[r²SCAN+rVV10] Mg₃MnSe₄ (space group Pmn2₁), at 300 K: median MFP of heat-carrying phonons = 140 nm, median heat-carrier speed = 2.0 km s⁻¹, median relaxation time of heat-carrying phonons = 67 ps
[r²SCAN+rVV10] Rb₂Te₅ (space group C2/m) (remark: without LO-TO splitting): top zone-centre optical mode = 168 1/cm
[r²SCAN+SOC] Bi₃SbTe₆ (space group R3̄m) (remark: The undoped crystal's own electrons and holes change the coefficient by 10 μV/K or more up to 10¹⁹ per cm³ at 300 K, up to 10²⁰ at 600 K and up to 10²⁰ at 900 K, and the second set's often at heavier doping and lower temperature too. Those values hang on the gap, and on giving electrons and holes the same relaxation time. r2SCAN usually makes a gap too narrow. HSE06 gives these bands a gap of 0.12 eV): S_undoped(300 K) = 75 μV/K, S_undoped(600 K) = 29 μV/K, S_undoped(900 K) = 10 μV/K
[r²SCAN+rVV10] caesium selenocyanate (space group Pnma): cv at 298 K = 0.342 J/g·K